First-principles data

In2GaP3 (space group I-4m2), (100) surface, 4.1 Å film; PBE+D3 (remark: doubtful: it includes the strain energy of another functional's geometry); surface energy 0.7 J/m²
LaZnSbO (space group P4/nmm), (100) surface, 6.4 Å film; DFT (PBE); surface energy 0.7 J/m²
(10-10)-oriented zinc oxide surface, 8.5 Å thick film; vdW-DF-cx (remark: doubtful: it includes the strain energy of another functional's geometry); surface energy 1.1 J/m²
MgZnO2 (space group I41/amd), (001) surface, 6.4 Å film; SevenNet-l3i5 (machine-learned potential); surface energy 0.7 J/m²
(11-20)-oriented TlBi$_{2}$ surface (space group P6/mmm, no. 191), 14.4 Å thick film; DFT (PBE); surface energy 0.2 J/m²
(11-20)-oriented IrCo surface (space group R-3m, no. 166), 5.2 Å thick film; DFT (PBE) (remark: doubtful: it includes the strain energy of another functional's geometry); surface energy 3.0 J/m²
(001)-oriented Ti$_{2}$NbN$_{3}$ surface (space group I4/mmm, no. 139), 19.2 Å thick film; PET-MAD-S 1.6 (machine-learned potential); surface energy 1.3 J/m²
(110)-oriented fluorite-type Al$_{2}$Cu surface, 10.2 Å thick film; MACE-MPA-0 (machine-learned potential); surface energy 1.1 J/m²
(11-20)-oriented ZrTaNb$_{2}$N$_{4}$ surface (space group P3m1, no. 156), 6.0 Å thick film; DFT (PBEsol); surface energy 2.8 J/m²
(11-20)-oriented PdTeSe surface (space group P3m1, no. 156), 7.9 Å thick film; DFT (r2SCAN); surface energy 0.7 J/m²
(10-10)-oriented CdAl surface (space group R-3m, no. 166), 5.1 Å thick film; PBE+D3; surface energy 0.6 J/m²
(001)-oriented scheelite-type yttrium orthovanadate surface, 5.7 Å thick film; revPBE (remark: doubtful: it includes the strain energy of another functional's geometry); surface energy 0.5 J/m²